{"formula": "Mo2S8TaV", "sg": "P3m1, No. 156", "xc": "HSE06", "magnetic moment [Bohr magnetons per atom]": 0.08}